DFT results

Al2TaO5 [P21/c] was studied in r2SCAN meta-GGA, where its D_calc equals 7.01 g/cm3, its decomposition energy ΔEd (compound minus competing phases) equals 55 meV per atom and its E_coh per atom equals 6.78 eV per atom.
Within r2SCAN+rVV10, SnSe₂ (tin diselenide) [Pa-3] (spin-unpolarized) is found to have an E_f of -0.2 eV per atom. In the lab, SnSe2 (P-3m1) shows a formation enthalpy of -124.7 kJ/mol (298 K).
V₉InSn₂ [P4₂/mmc] was studied in r2SCAN meta-GGA, where its elastic shear modulus equals 68 GPa and its elastic modulus (E) equals 171 GPa.
A (041) slab of Fe₂AlB₂ MAB phase was studied in r2SCAN meta-GGA, where its surface energy per unit area equals 2.2 J/m^2.
NiZrWN₄ [P-1] was studied in r2SCAN meta-GGA, where its E_f equals -0.7 eV per atom.
MnC₆O₂N₁₀H₈ [Aea2] was studied in HSE06 hybrid DFT, where its computed bandgap equals 4.3 eV.
Zn₂O(CN₂) [P-4m2] was studied in r2SCAN+rVV10, where its net magnetic moment μ equals 0.0 μB/atom.
Heusler Co₂TiSi was studied in r2SCAN meta-GGA, where its elastic shear modulus equals 117 GPa and its elastic modulus (E) equals 299 GPa.